First-principles data

r²SCAN+rVV10 predicts that Ga2Al3PAs4 [R3m] has a heat of formation of -0.55 eV atom⁻¹.
PET-OMat-S (machine-learned potential) predicts that BeAg2SnS4 [I-4] has a heat of formation of -0.45 eV atom⁻¹.
SevenNet-l3i5 (machine-learned potential) gives MnWB4 [P21/m] a heat of formation of -0.37 eV atom⁻¹.
BEEF-vdW predicts that Cr3GaC [Cmcm] (remark: doubtful: it includes the strain energy of another functional's geometry) has a heat of formation of -0.01 eV atom⁻¹.
PBEsol predicts that PtTe [P42/mmc] has a heat of formation of -0.18 eV atom⁻¹.
HSE06 gives Sr2ZnP2 [Ibam] a heat of formation of -1.03 eV atom⁻¹.
r2SCAN predicts that La2Ni2Ga [Cmmm] has a heat of formation of -0.44 eV atom⁻¹.
r²SCAN+D3(BJ) predicts that YB2C2 [I4/mcm] has a heat of formation of -0.59 eV atom⁻¹.